{"compound": "OH-terminated α-cristobalite SiO₂(101), 4.9 single SiOH/nm²", "system": "reaction O-Mn(iPr-amd)* + N2H4 → O-Mn(NHNH2)* + HiPr-amd (co-reactant's ligand exchange; following O-H* + Mn(iPr-amd)2 → O-Mn(iPr-amd)* + HiPr-amd; the grafted Mn is bonded to one O and one OH of the surface; iPr-amd = N,N'-diisopropylacetamidinato), 1.63 nm² simulation cell", "method": "r2SCAN+rVV10", "remark": "not checked against measurements", "E_ads before reaction (negative = bound) [eV]": -1.18, "ΔE_rxn from the separated reactants to the separated products [eV]": 0.77, "product-complex energy relative to the separated reactants (products adsorbed, not yet desorbed) [eV]": -0.59, "desorption energy of the gaseous product [eV]": 1.37}
{"compound": "Ge(110), with one H on each top Ge atom", "system": "etch step (*Ge)(*GeH)2GeCl + H2O(g) → (*Ge)(*GeH)GeCl(OH) + *GeH2 (H2O breaking the Ge-Ge chain bond), 1.36 nm² cell", "method": "r2SCAN+rVV10", "remark": "not checked against measurements", "adsorption energy E_ads before reaction (negative = exothermic) [eV]": -0.24, "E_rxn (product minus isolated reactants) [eV]": 1.20}
{"compound": "β-Si₃N₄(0001) functionalized with 6.0 NH₂ and 6.0 NH per square nanometer", "system": "reaction N-Ta(NH2)(NMe2)3* + NH3 → N-Ta(NH2)2(NMe2)2* + HNMe2 (co-reactant's ligand exchange; following N-H* + Ta(NMe2)5 → N-Ta(NMe2)4* + HNMe2 and then N-Ta(NMe2)4* + NH3 → N-Ta(NH2)(NMe2)3* + HNMe2; the grafted Ta is bonded to one NH of the surface), computational cell spanning 1.50 nm^2", "method": "RPBE//r2SCAN+rVV10", "remark": "not checked against measurements", "adsorption energy E_ads of the reactant (negative = exothermic) [eV]": 0.18, "ΔE_rxn (separated reactants → separated products) [eV]": -0.40, "reaction energy from separated reactants to separated products at the most favorable site found [eV]": -0.53, "reaction energy ΔE from non-interacting reactants to adsorbed products, desorption not included [eV]": 0.86, "desorption energy of the gas-phase product [eV]": -1.26}